Computed values

RPBE//r2SCAN+rVV10 run on H-covered Si(001)-2×1, strained by +1.5% in its plane, reaction Si3H8(g) + H* → SiH3* + Si2H6(g) (exchange with a surface group; the molecule's Si atom gives one of its own H atoms to the leaving group, and takes the surface's) at a surface Si atom, 2.44 nm² cell (remark: not checked against measurements) finished: adsorption energy before reaction (negative if bound) = 0.42 eV, energy of the separated products relative to the separated reactants = -0.07 eV, reaction energy from separated reactants to adsorbed products, before desorption = 0.22 eV, desorption energy of the gaseous product = -0.30 eV